Simulation summary

## AlH(CH3)2 adsorbed on Al/Ir-terminated IrAl(110) precovered with 2.9 CH2CHCH2 per nm², 1.02 nm² cell
RPBE//rev-vdW-DF2 results
remark: the same calculation in rev-vdW-DF2 missed its lab check on clean surfaces
E_ads (negative if bound): -1.69 eV

## amorphous In2O3, O atom (neighbours In at 2.09 Å (which has 5 O), In at 2.18 Å (6 O), In at 2.22 Å (6 O), In at 2.27 Å (6 O)), defect-free, quenched sample 7, 1 eV broadening, energy scale calibrated to ZnO's measured peak
LAK with a full core hole on r2SCAN geometries results
remark: such values missed their lab check; a learned potential made the glass
oxygen K-edge XAS onset (0.25 Mb cross-section threshold): 531.73 eV
center of gravity of the O K-edge absorption from 528 to 548 eV: 537.86 eV
oxygen K-edge absorption peak energy (1st of 3 peaks): 533.4 eV
absorption peak position E_peak at the O K edge (peak 2 of 3): 536.9 eV
O K-edge absorption peak energy (3rd of 3 peaks): 538.5 eV

## β-Si3N4(0001) with surface group densities of 6.0 nm⁻² for NH2 and 6.0 nm⁻² for NH, etch step (*N)2(*NH)Si(CH3) + HF(g) + H2O(g) → (*N)2(*NH)SiF + CH4(g) + H2O(g) (HF replacing CH3, with H2O as the proton's relay), periodic slab with a lateral area of 1.50 nm²
transition-state theory on rev-vdW-DF2//r2SCAN+rVV10 results
remark: r2SCAN+rVV10 missed its lab check on barriers; a proton is already shared or passed in the adsorbed state
log10 of the rate constant in s⁻¹ for reaction from the adsorbed state at 25 °C: -18.8
log10 of the rate constant in s⁻¹ for reaction from the adsorbed state at 250 °C: -5.5
log10 of the rate constant in s⁻¹ for reaction from the adsorbed state at 600 °C: 1.7

## surface reaction N2H4(ads) + I(ads) → NH2NH(ads) + HI(ads) on N-terminated ε-TaN(10-11)
harmonic transition-state theory on optB88-vdW//rev-vdW-DF2 results
remark: the same calculation in rev-vdW-DF2 missed its lab check on barriers
log10 of the forward rate constant in site⁻¹ s⁻¹ at 200 °C and unit coverages: -2.2
log10 of the forward rate constant in site⁻¹ s⁻¹ at 300 °C and unit coverages: 0.5
log10 of the forward rate constant in site⁻¹ s⁻¹ at 400 °C and unit coverages: 2.4
base-10 logarithm of the per-site reverse rate constant in s⁻¹ at 300 °C and unit coverages: 8.1

## a-In–Ga–Zn–O with cation ratio In:Ga:Zn = 1:2:1, O atom (bonded to 1 In and 2 Ga; 2.86 Å from the defect) at an O vacancy holding two H (charge 0; as two H on metals; the missing O was bonded to 2 Ga and 1 Zn; nearest metals Zn at 1.7 Å, Ga at 1.9 Å, Ga at 2.1 Å, Ga at 3.1 Å and Zn at 3.3 Å)
HSE06 on r2SCAN geometries results
remark: such values missed their lab check; a learned potential made the glass
¹⁷O quadrupolar coupling constant C_Q: 5.70 MHz

## anatase TiO2 (space group I41/amd), Er on Ti's site
DFT-r2SCAN results
remark: the spin is unsure
number of unpaired electrons outside 4f shells in charge state +3: 2
number of unpaired electrons outside 4f shells in charge state +1: 0.0
number of unpaired electrons outside 4f shells in charge state -1: 0.0

## 4H-silicon carbide, C_i–Sc_Si pair, most favourable atomic arrangement for each defect charge
DD-r2SCAN results
remark: not checked against measurements
(0/+) defect level above the top of the valence band: 1.68 eV
pressure dependence of the (+1/0) level above E_V, d(E_T − E_V)/dP: 1 meV/GPa
d(E_C − E_T)/dp, +1/0 level: 2 meV/GPa

## Si–N bond cleavage in Si(NH2)3-N(CH3)SiH3 (a cluster model of SiCN) by H3PO4 in aqueous solution, 3 added explicit waters, c(etchant) = 1 mol/L, along the associative path
ωB97M-V/SMD//B3LYP-D4 results
remark: this method missed its lab check; probably overstates the barrier, as another protonated group would leave first; ωB97M-V's Si-N barriers are far below those from measured etch rates
ΔG‡(25 °C, largest rise from reactants or any earlier minimum, incl. off-path): 62.2 kJ/mol
log10 of the reaction rate per bond in 1/s from the Eyring equation at 25 °C with 1 M etchant: 1.9

## baddeleyite (zirconia), O_i–Ti_Zr pair, most favourable atomic arrangement for each defect charge
DFT-HSE06 results
remark: not checked against measurements
defect relaxation volume in charge state -2 at E_F = E_VBM: -3.5 Å3
relaxation volume (charge state -2, electron reservoir at the CBM): -2.3 Å3
dΔE_f/dε for (001) in-plane biaxial strain (positive in tension), q = -2, ε_F = 0 at the VBM: 52 meV/%
first derivative of the defect formation energy with respect to tensile strain, [100] uniaxial stress, q = -2, Fermi level pinned at the top of the valence band: 46 meV/%

## alpha-molybdenum trioxide, Au_Mo defect
DD-RSH-CAM results
remark: the carriers may be the host's own; a charge may not be stable
q_min (lowest stable charge state): -5 e

## interstitial diffusion of F along the (131) twin boundary of the C54 phase of TiSi2, axes ordered a < b < c
RPBE results
remark: not checked against measurements; some host atoms leave their sites in the lowest form
migration barrier along the easiest direction, referenced to bulk: 0.67 eV
migration barrier in the easiest direction minus the bulk's, plus the segregation energy: -0.30 eV

## wurtzite GaN (space group P63mc), Fe on Ga's site next to Li on Ga's site, charge +1, spin 3, about Cs symmetry, nucleus: Ga with 4 N at 1.93 to 1.96 Å, 3.2 Å from the atom with the most spin, mean of 2 alike, the lower in isotropic coupling's size of 2 such
DFT-HSE06 results
remark: may be spin-contaminated
⁶⁹Ga quadrupole coupling constant: 15.1 MHz
EFG asymmetry parameter η: 0.46
net unpaired spin inside the atomic Voronoi polyhedron: 0.006 electrons
PAW-sphere s spin population of the atom: -0.004 electrons
net p-electron spin within the atom's projector augmented-wave sphere: -0.003 electrons
integrated d spin density inside the atomic PAW sphere: 0.013 electrons

## cubic scandium oxide, N_O–N_O pair, most favourable atomic arrangement for each defect charge
DFT-r2SCAN results
remark: not checked against measurements
defect relaxation volume in charge state +1 at E_F = E_VBM: 3.1 Å3
relaxation volume (charge state +1, electron reservoir at the CBM): 4.5 Å3

## α-quartz SiO2 (space group P3221), Mg on Si's site next to a vacancy of O, net spin 0 μB at charge +2 and 1 μB at charge +1, in a metastable form at charge +1
r2SCAN + one-dimensional multiphonon theory with HSE06 coupling results
remark: it has rearranged away from the named sites; an unsure charge correction; one vibration describes it poorly; from an extrapolated curve; other routes probably dominate; such values missed their lab check badly, and real capture can be far faster
direct multiphonon electron capture cross-section at room temperature, charge state +2: 6.7e-16 cm²

## Y single atom + 2 V_Se2 (adjacent columns) in free-standing 1H-MoSe2 monolayer
HSE06+rVV10 on r2SCAN+rVV10 geometries results
remark: not checked against measurements; a trap on the path costs more to leave; the highest hop lies on one face, not in the crossing; leaving the opening costs more
ΔE‡ for passage through the sheet, relative to the landing site: 0.73 eV

## CuAu-ordered GaAlAs2 (space group P-4m2), Nb on Al's site, an ordered alloy
DFT-HSE06 results
d_min(Nb–As), q = +2: 2.46 Å
magnitude of the Nb displacement from its lattice site for defect charge +2: 0.03 Å
d_min(Nb–As), q = +1: 2.50 Å
magnitude of the Nb displacement from its lattice site for defect charge +1: 0.03 Å
d_min(Nb–As), q = 0: 2.53 Å
magnitude of the Nb displacement from its lattice site for defect charge 0: 0.02 Å